Simulation summary

parallel bilayer of GaSe-type AlSe midway between AbbA BccB and AbbA CaaC stacking, stacking listed bottom to top, anions in uppercase
functional: HSE06-D3(BJ) on r2SCAN+rVV10 geometries
remark: not checked against measurements; sensitive to the layer spacing, which this method didn't relax
energy relative to AbbA BccB stacking: 19.08 meV per unit cell